formula  space group  method  remark  magnetization M [μB per atom]
SrHo2O4  Pnma  r2SCAN+rVV10  4f moments left out  0.0
ScPt3Al  Cmmm  r2SCAN  -  0.0
ZrTi2CdC2  P6_3/mmc  r2SCAN  -  0.0
TaFeAl2  C2/m  r2SCAN  -  0.0
LaMnCoSi2  P4/nmm  r2SCAN  the magnetic order is undecided  0.1
Mn8B  Fm-3m  r2SCAN  -  1.0
Ga2IrO6  P312  r2SCAN  -  0.0
Ag2TaSbO6  C2/m  r2SCAN  -  0.0
CsGeI3  R3m  r2SCAN  -  0.0
K2CuMn2(SeH)Se3  Aem2  r2SCAN  -  0.0
In3C2  P2_1/m  r2SCAN  -  0.0
Fe2In3GaO9  Cmcm  r2SCAN+U+rVV10  -  0.0
Cu2ReCl6  P-3  r2SCAN+rVV10  -  0.0
PrY3H6  R-3m  r2SCANh  4f moments left out  0.0
HfTiTa4Nb4Se16  P3m1  optB88-vdW  the magnetic order is undecided  0.0
Co2Rh4Be3Al2  I4mm  r2SCAN  -  0.0
TaNbSi2N6  Cm  r2SCAN  -  0.0
diantimony triselenide  Cmce  SCAN  -  0.0
GaAl3O6  Pna21  r2SCAN  -  0.0
Ag2HfSiO5  P2_12_12_1  r2SCAN  -  0.0
Cs9MgAs8Cl7  P-42m  r2SCAN+rVV10  -  0.0
Zn2CrS4  P1  r2SCAN+rVV10  the magnetic order is undecided  0.4
LiCo(PO4)(OH)  P-1  r2SCAN+U  -  0.0
Hf3P2S3  C2/m  r2SCAN+rVV10  -  0.0
BiV3O6  P212121  r2SCAN+U+rVV10  -  0.0
Co3WN5  C222_1  r2SCAN  -  0.0
V2Se3  R-3c  r2SCAN+rVV10  the magnetic order is undecided  0.8
Co2RhZn2  I4/mmm  optB86b-vdW  -  0.6
AgMnVSe4  Imma  r2SCAN+U  -  0.7
SrSi9  R-3m  r2SCAN  -  0.0
C2F4  P21/c  optB86b-vdW  -  0.0
PmScSiO5  P4/nmm  r2SCAN  4f moments left out  0.0